Crystal, Symmetry, System, Theory, Remark, E_surf [J/m^2]
rhombohedral FePd(10-10) surface, #166, 5.5 Å slab, SevenNet-l3i5 (machine-learned potential), -, 1.45
hexagonal LiC6(10-10) surface, #191, 14.9 Å slab, PBE+D3, doubtful: it includes the strain energy of another functional's geometry, 4.06
AlB3N2P2, Cm, "(010) surface, 7.6 Å film", PBE+D3, doubtful: it includes the strain energy of another functional's geometry, 0.90
delta-WN(11-20) surface, -, 5.7 Å slab, PET-MAD-S 1.6 (machine-learned potential), -, 1.91
akimotoite (MgSiO3), R-3, "(11-20) surface, 9.4 Å film", r²SCAN, -, 1.57
orthorhombic AuCuCd2Pb2(110) surface, #22, 4.8 Å slab, PBE, -, 0.50
tetragonal ErTaO4(100) surface, #119, 8.0 Å slab, SevenNet-l3i5 (machine-learned potential), -, 0.63
orthorhombic AlBN2(010) surface, #26, 15.0 Å slab, PBEsol, -, 2.91